First-principles data

formula; space group; method; remark; result; measured
orthorhombic calcium manganite; -; r2SCAN+U; without scattering by spins; "lattice thermal conductivity along a at 300 K by the Boltzmann equation in r2SCAN+U 8.97 W/(m K); lattice thermal conductivity along b at 300 K by the Boltzmann equation in r2SCAN+U 8.88 W/(m K); lattice thermal conductivity along c at 300 K by the Boltzmann equation in r2SCAN+U 8.45 W/(m K); lattice thermal conductivity in its best direction at 300 K by the Boltzmann equation in r2SCAN+U 8.97 W/(m K); mean lattice thermal conductivity with one isotope of each element at 300 K by the Boltzmann equation in r2SCAN+U 8.82 W/(m K)"; thermal conductivity 3.5 W/(m K) (orthorhombic perovskite, undoped, approximate)
gallium vanadium oxide Ga4V2O9; No. 165; r2SCAN+U; without scattering by spins; "lattice thermal conductivity along a at 300 K by the Boltzmann equation in r2SCAN+U 4.78 W/(m K); lattice thermal conductivity along b at 300 K by the Boltzmann equation in r2SCAN+U 4.78 W/(m K); lattice thermal conductivity along c at 300 K by the Boltzmann equation in r2SCAN+U 7.84 W/(m K); lattice thermal conductivity in its best direction at 300 K by the Boltzmann equation in r2SCAN+U 7.84 W/(m K); mean lattice thermal conductivity with one isotope of each element at 300 K by the Boltzmann equation in r2SCAN+U 5.85 W/(m K)"; -
Bi2Fe4O9; Pbam; r2SCAN+U; without scattering by spins; "lattice thermal conductivity along a at 300 K by the Boltzmann equation in r2SCAN+U 3.21 W/(m K); lattice thermal conductivity along b at 300 K by the Boltzmann equation in r2SCAN+U 3.61 W/(m K); lattice thermal conductivity along c at 300 K by the Boltzmann equation in r2SCAN+U 3.90 W/(m K); lattice thermal conductivity in its best direction at 300 K by the Boltzmann equation in r2SCAN+U 3.90 W/(m K); mean lattice thermal conductivity with one isotope of each element at 300 K by the Boltzmann equation in r2SCAN+U 3.59 W/(m K)"; -
palladium vanadium oxide PdV2O6; No. 15; r2SCAN+U; -; "lattice thermal conductivity along a at 300 K by the Boltzmann equation in r2SCAN+U 4.37 W/(m K); lattice thermal conductivity along b at 300 K by the Boltzmann equation in r2SCAN+U 2.79 W/(m K); lattice thermal conductivity along c at 300 K by the Boltzmann equation in r2SCAN+U 4.13 W/(m K); lattice thermal conductivity in its best direction at 300 K by the Boltzmann equation in r2SCAN+U 5.05 W/(m K); free path beyond which half of the heat is carried at 300 K by the Boltzmann equation in r2SCAN+U 8.1 nm; mean lattice thermal conductivity with one isotope of each element at 300 K by the Boltzmann equation in r2SCAN+U 3.70 W/(m K)"; -
SrV2O5; Pmmn; r2SCAN+U; without scattering by spins; "lattice thermal conductivity along a at 300 K by the Boltzmann equation in r2SCAN+U 10.03 W/(m K); lattice thermal conductivity along b at 300 K by the Boltzmann equation in r2SCAN+U 7.08 W/(m K); lattice thermal conductivity along c at 300 K by the Boltzmann equation in r2SCAN+U 4.57 W/(m K); lattice thermal conductivity in its best direction at 300 K by the Boltzmann equation in r2SCAN+U 10.03 W/(m K); mean lattice thermal conductivity with one isotope of each element at 300 K by the Boltzmann equation in r2SCAN+U 7.26 W/(m K)"; -
columbite-type nickel niobate; -; r2SCAN+U; without scattering by spins; "lattice thermal conductivity along a at 300 K by the Boltzmann equation in r2SCAN+U 5.59 W/(m K); lattice thermal conductivity along b at 300 K by the Boltzmann equation in r2SCAN+U 5.74 W/(m K); lattice thermal conductivity along c at 300 K by the Boltzmann equation in r2SCAN+U 8.53 W/(m K); lattice thermal conductivity in its best direction at 300 K by the Boltzmann equation in r2SCAN+U 8.53 W/(m K); mean lattice thermal conductivity with one isotope of each element at 300 K by the Boltzmann equation in r2SCAN+U 6.69 W/(m K)"; -
NiKAsO4; No. 148; r2SCAN+U; without scattering by spins; "lattice thermal conductivity along a at 300 K by the Boltzmann equation in r2SCAN+U 6.17 W/(m K); lattice thermal conductivity along b at 300 K by the Boltzmann equation in r2SCAN+U 6.17 W/(m K); lattice thermal conductivity along c at 300 K by the Boltzmann equation in r2SCAN+U 2.77 W/(m K); lattice thermal conductivity in its best direction at 300 K by the Boltzmann equation in r2SCAN+U 6.17 W/(m K); mean lattice thermal conductivity with one isotope of each element at 300 K by the Boltzmann equation in r2SCAN+U 5.06 W/(m K)"; -
manganese orthostannate (Mn2SnO4); No. 95; r2SCAN+U; without scattering by spins; "lattice thermal conductivity along a at 300 K by the Boltzmann equation in r2SCAN+U 10.06 W/(m K); lattice thermal conductivity along b at 300 K by the Boltzmann equation in r2SCAN+U 10.06 W/(m K); lattice thermal conductivity along c at 300 K by the Boltzmann equation in r2SCAN+U 10.87 W/(m K); lattice thermal conductivity in its best direction at 300 K by the Boltzmann equation in r2SCAN+U 10.87 W/(m K); mean lattice thermal conductivity with one isotope of each element at 300 K by the Boltzmann equation in r2SCAN+U 10.40 W/(m K)"; -